Calculated properties

Formula  Space group  System  expt.  Theory  Remark  Result
MgZn2F6  P-31m  -  -  DFT-HSE06  -  computed direct gap E<sub>g</sub>,dir 7.367 eV
SrBa<sub>3</sub>Te<sub>2</sub>Br<sub>4</sub>  Pm  -  -  rVV10  -  directionally averaged hole effective mass (harmonic mean) 0.794 m₀; Hill-averaged shear modulus G<sub>H</sub> 8.75 GPa; Young's modulus (Voigt–Reuss–Hill average) 22.79 GPa; Γ-point frequency of the computational cell's topmost phonon branch 137.3 cm-1; ΔE<sub>mix</sub> vs. R-3m Sr<sub>2</sub>TeBr<sub>2</sub> and R-3m Ba<sub>2</sub>TeBr<sub>2</sub> 3.031 meV atom⁻¹; VRH Poisson's ratio 0.302
MgCN<sub>2</sub>  I-42d  -  -  GAM  -  computed direct gap E<sub>g</sub>,dir 4.409 eV
CdTe  P4<sub>2</sub>/mnm  -  CdTe (zincblende, F-43m): formation enthalpy = -100 kJ/mol  DFT (LDA)  -  E<sub>f</sub> -0.31 eV/atom
OsK<sub>2</sub>O<sub>2</sub>BrCl<sub>3</sub>  Fmm2  -  -  DFT-PBEsol  doubtful  directionally averaged hole effective mass (harmonic mean) 1.944 m₀
CrGe4  Im-3m  -  -  HISS  -  volume per atom 18.7 A^3/atom
SeO<sub>2</sub>  Pmc2<sub>1</sub>  [010] axis strained uniaxially by +1%  -  HSE06+D3  -  lowest zone-center optical phonon frequency (negative if imaginary) 34.51 cm-1
Zn<sub>6</sub>TiSc<sub>2</sub>  P6/mmm  -  -  DFT-PBEsol  -  lowest zone-center optical phonon frequency (negative if imaginary) 98.81 cm-1
Cu<sub>3</sub>NaSe<sub>2</sub>  P-3m1  -  -  DFT-PBEsol  -  compression modulus 25 GPa
Al<sub>2</sub>Cu<sub>3</sub>Ag  Cmmm  -  -  SevenNet-0 (machine-learned potential)  -  E<sub>f</sub> -0.16 eV/atom
GaCuMgSe<sub>3</sub>  Cm  -  -  rMS-RPBEl  -  directionally averaged hole effective mass (harmonic mean) 0.763 m₀
AgNi<sub>4</sub>Zr  F-43m  (001) biaxial strain, ε = +2.4%  -  DFT-r2SCAN  -  density of states within about 0.2 eV of the Fermi energy 0.638 states/eV per atom; orientationally averaged unscreened plasma frequency 3.596 eV; unscreened plasma energy in the basal plane 3.535 eV; ω<sub>p</sub> ∥ c 3.716 eV; ρ<sub>0λ</sub> averaged over transport directions 12.67 10⁻¹⁶ Ω m²; resistivity–mean free path product in the basal plane 13.04 10⁻¹⁶ Ω m²